formula & space group & system & method & result \\
\hline
VTi$_2$N$_3$ & No. 139 & point defect $\mathrm{Fe_{V}}$, site fraction 1/5 & PBEsol & density of states within about 0.4 eV of the Fermi level 0.496 states/eV per atom; spin polarisation near the Fermi level -6.62 %; net spin moment of the cell 3.309 μB; largest spin moment on one atom 2.734 μB \\
GaIn$_2$Te$_2$Se & No. 156 & point defect $\mathrm{Te_{Ga}}$[0], 24-atom simulation cell & LDA & density of states within about 0.4 eV of the Fermi level 0.434 states/eV per atom \\